Computed values

ωB97M-V/SMD//B3LYP-D4 run on NH3-assisted aqueous hydrolysis of the Si-O bond in Si(OH)2-O of the strained-SiO2 ring model Si(OH)2O(SiH2O), associative pathway, 3 additional explicit waters, etchant concentration 1 mol/L (remark: this method missed its lab check) finished: Gibbs free energy of activation ΔG‡ at 25 °C for the greatest climb from the reactants or any previously reached minimum = 22.5 kJ mol⁻¹, log10 of the per-bond transition state theory rate in s⁻¹ at 25 °C in 1 M etchant = 8.8, decimal logarithm of the second-order Eyring rate coefficient per bond in dm³ mol⁻¹ s⁻¹ at 25 °C and infinite dilution = 8.8
r²SCAN run on monoclinic (P21/c) HfO2 with Ca on 6.25% of the cation sites and compensating vacancies on 3.12% of the O sites, clamped to the polar phase's (001) plane at -2% biaxial strain, in its own lowest orientation, one quasi-random Hf30Ca2O62 cell (remark: not checked against measurements) finished: total energy relative to the ferroelectric orthorhombic (Pca2_1) film = -25.6 meV per formula unit
B2GP-PLYP-D3(BJ)//ωB97X-D3(BJ) run on gas-phase dissociative electron attachment e⁻ + Se(NH2)(NEt2) → Se(NH2) + NEt2⁻ (remark: not checked against measurements) finished: thermochemical reaction threshold ΔE(0 K) = 1.25 eV
DD-PBE0 on HSE06 geometries run on zinc-blende Si0.5Ge0.5, Ta at the Si position, ordered alloy, charge state -1, spin S = 1, near-Td finished: total germanium spin population = 0.42 electrons, total silicon spin population = 0.32 electrons, total tantalum spin population = 1.26 electrons